Calculated properties

Task: estimate the hybrid DFT (HSE06) result for hexagonal Mo6BaKS6 in P-6.
Answer: formation enthalpy -1.0 eV/atom

Q: What does SCAN give for orthorhombic SnPb3S3Te in Amm2 (remark: doubtful: it includes the strain energy of another functional's geometry)?
A: The formation enthalpy is -0.5 eV/atom.

Q: What does DFT (PBEsol) give for Cs2LiIrO6 in Fm-3m?
A: The formation enthalpy is -1.1 eV/atom.

Q: What does DFT (PBEsol) give for orthorhombic AlCu2Ag2 in Imm2?
A: The formation enthalpy is 0.0 eV/atom.

Task: estimate the SCAN+rVV10 result for hexagonal SnAuZr in P6_3/mmc (remark: doubtful: it includes the strain energy of another functional's geometry).
Answer: formation enthalpy -0.6 eV/atom

Q: What does DFT (LDA) give for Ca2BiTaO6 in C2/m (remark: doubtful: it includes the strain energy of another functional's geometry)?
A: The formation enthalpy is -2.9 eV/atom.

Q: What does DFT (r2SCAN) give for cubic GaNiPtLi in F-43m?
A: The formation enthalpy is -0.6 eV/atom.

Q: What does PET-OMAD-S (machine-learned potential) give for orthorhombic CdCu2SiSe2Te2 in Fmm2?
A: The formation enthalpy is -0.2 eV/atom.